Formula  Space group  Theory  Remark  Alloy formation enthalpy from the I4/mmm parent compounds Pt2Si and Pd2Si [meV per atom]
PdPt7Si4  I-42m  MACE-MPA-0 (machine-learned potential)  doubtful  -5.312